First-principles data

According to r2SCAN, orthorhombic barium zinc fluoride (BaZnF4) in Cmc21 has a static dielectric constant of 12.1. At the r²SCAN+D3(BJ) level, 3R-tungsten disulphide (under biaxial strain of -0.75% in the (0001) plane) shows a static dielectric constant of 10.7.